DFT results

Compound; Case; Functional; Remark; Number of contacts from film Sc to electrode Mo, normalized by interface area [per nm²]; Shortest Sc(film)–Mo(electrode) distance [Å]; avg. contact length, film Sc to electrode Mo [Å]
wurtzite Al0.67Sc0.33N(0001) capacitor with short-circuited Mo(110) electrodes; 8 cation planes thick, ordered alloy with zigzag chains of the rarer cation, bcc Mo strained to fit the film, abrupt single-domain model, with 1/3 N removed for each outermost cation at its top interface, polarized toward the top interface, at the interface that the polarization points toward; r2SCAN+rVV10; not checked against measurements; 18.1; 2.73; 3.43